First-principles data

| Formula | Symmetry | System | Theory | Result |
|---|---|---|---|---|
| tetragonal YB4 | P4/mbm, tetragonal | (221) surface, 2 B termination above Y and, on the other side, Y termination above 4 B | r2SCAN meta-GGA | mean specific surface energy 2.00 J/m^2; mean tensile surface stress averaged over in-plane directions 1.2 N/m |
| DyZn12 | I4/mmm | (100) surface, ending in Zn over Zn and 4 Zn and, on the other side, ending in DyZn4 over Zn | r2SCAN meta-GGA | mean specific surface energy 1.17 J/m^2; mean tensile surface stress averaged over in-plane directions 2.0 N/m |
| Y3HfRh4 | P4/mmm | (100) surface, ending in 4 Rh over Y3Hf and, on the other side, ending in Y3Hf over 4 Rh | r2SCAN meta-GGA | mean specific surface energy 2.03 J/m^2; mean tensile surface stress averaged over in-plane directions -0.4 N/m |
| orthorhombic Mo2Ir3B5 | Imm2, orthorhombic | (010) surface, Ir termination above Mo and, on the other side, IrB termination above Ir | r2SCAN meta-GGA | mean specific surface energy 2.90 J/m^2; mean tensile surface stress averaged over in-plane directions 0.7 N/m |
| TiW | Amm2 | (001) surface, ending in Ti over 3 W and, on the other side, ending in Ti3W over 3 W | r2SCAN meta-GGA | mean specific surface energy 2.62 J/m^2; mean tensile surface stress averaged over in-plane directions 2.8 N/m |
| hexagonal TmFe4B | P6/mmm, hexagonal | (10-10) surface, Tm2Fe2 termination above FeB and, on the other side, FeB termination above 4 Fe | r2SCAN meta-GGA | mean specific surface energy 2.24 J/m^2; mean tensile surface stress averaged over in-plane directions 1.3 N/m |
| tetragonal La2MnPt3Si4 | P-4m2, tetragonal | (100) surface, LaMnPtSi2 termination above LaPt2Si2 and, on the other side, LaPt2Si2 termination above LaMnPtSi2 | r2SCAN meta-GGA | mean specific surface energy 1.45 J/m^2; mean tensile surface stress averaged over in-plane directions 2.0 N/m |
| trigonal Zr6O | P-31m, trigonal | (0001) surface, O termination above 3 Zr and, on the other side, 3 Zr termination above 3 Zr | r2SCAN meta-GGA | mean specific surface energy 1.67 J/m^2; mean tensile surface stress averaged over in-plane directions 0.9 N/m |
| antiperovskite Tb3InN | - | (100) surface, TbIn termination above Tb2N and, on the other side, Tb2N termination above TbIn | r2SCAN meta-GGA | mean specific surface energy 1.20 J/m^2; mean tensile surface stress averaged over in-plane directions 1.6 N/m |
| monoclinic Co2Al9 | P21/c, monoclinic | (001) surface, Co termination above 2 Al and, on the other side, Al termination above 3 Al | r2SCAN meta-GGA | mean specific surface energy 1.61 J/m^2; mean tensile surface stress averaged over in-plane directions 1.4 N/m |
| trigonal Zr10Al6O | P-31m, trigonal | (0001) surface, 2 Zr termination above Zr3Al3 and, on the other side, Zr3Al3 termination above Zr2O | r2SCAN meta-GGA | mean specific surface energy 1.77 J/m^2; mean tensile surface stress averaged over in-plane directions 1.4 N/m |
| TaNbInC | P-6m2 | (10-11) surface, ending in Nb over C and, on the other side, ending in In over Ta and C | r2SCAN meta-GGA | mean specific surface energy 1.99 J/m^2; mean tensile surface stress averaged over in-plane directions 2.1 N/m |
| tetragonal YPt3B | P4mm, tetragonal | (100) surface, YPt termination above Pt2B and, on the other side, Pt2B termination above YPt | r2SCAN meta-GGA | mean specific surface energy 1.91 J/m^2; mean tensile surface stress averaged over in-plane directions 2.5 N/m |
| tetragonal TiIr | - | (100) surface, Ti termination above Ir and, on the other side, Ir termination above Ti | r2SCAN meta-GGA | mean specific surface energy 2.79 J/m^2; mean tensile surface stress averaged over in-plane directions 1.3 N/m |
| tetragonal SrIrPdGaSn | P4/nmm, tetragonal | (001) surface, half a layer of Sr termination above Ir and, on the other side, half a layer of Sr termination above Sn | r2SCAN meta-GGA | mean specific surface energy 1.16 J/m^2; mean tensile surface stress averaged over in-plane directions 0.3 N/m |
| tetragonal Ca2CoSi2O7 | P-421m, tetragonal | (110) surface, SiO termination above 2 O and, on the other side, Ca termination above 2 O | r2SCAN+U | mean specific surface energy 1.24 J/m^2; height of occupied surface states above the valence-band maximum (VBM) 0.17 eV; empty surface state depth below EC 0.97 eV; mean tensile surface stress averaged over in-plane directions -0.2 N/m |
| AuCu3-type YbSn3 | - | (110) surface, 2 Sn termination above YbSn and, on the other side, YbSn termination above 2 Sn | r2SCAN meta-GGA | mean specific surface energy 0.63 J/m^2; mean tensile surface stress averaged over in-plane directions 0.3 N/m |
| SrIr2 | Fd-3m | (311) surface, ending in Ir over Sr and, on the other side, ending in Sr over 3 Ir | r2SCAN meta-GGA | mean specific surface energy 1.49 J/m^2; mean tensile surface stress averaged over in-plane directions 1.4 N/m |
| cubic Hf6Rh7Al16 | Fm-3m, cubic | (110) surface, 2 Al termination above 2 Hf and, on the other side, Hf2Rh3Al8 termination above 2 Al | r2SCAN meta-GGA | mean specific surface energy 1.95 J/m^2; mean tensile surface stress averaged over in-plane directions 2.2 N/m |
| AgMn3Cr8S16 | R3m | (0001) surface, ending in half a plane of Cr over Mn, 3 S, S, 3 Cr and S | r2SCAN meta-GGA | mean specific surface energy 0.95 J/m^2; mean tensile surface stress averaged over in-plane directions 0.5 N/m |
| monoclinic Ag2InGaTe2Se2 | C2, monoclinic | (110) surface, Ag termination above Te and, on the other side, Se termination above Ga | r2SCAN+rVV10 | mean specific surface energy 0.39 J/m^2; mean tensile surface stress averaged over in-plane directions 0.3 N/m |
| orthorhombic Fe2CuGe2 | Pmma, orthorhombic | (001) surface, 2 Cu termination above Fe and, on the other side, Fe termination above Ge | r2SCAN meta-GGA | mean specific surface energy 1.62 J/m^2; mean tensile surface stress averaged over in-plane directions 0.0 N/m |
| MgInCr4Se8 | F-43m | (100) surface, ending in In over 2 Se and, on the other side, ending in 2 Se over 2 Cr | r2SCAN meta-GGA | mean specific surface energy 0.58 J/m^2; mean tensile surface stress averaged over in-plane directions 1.5 N/m |
| tetragonal LaRu2Al2B | P4/mmm, tetragonal | (100) surface, LaRuB termination above RuAl2 and, on the other side, RuAl2 termination above LaRuB | r2SCAN meta-GGA | mean specific surface energy 2.02 J/m^2; mean tensile surface stress averaged over in-plane directions 2.2 N/m |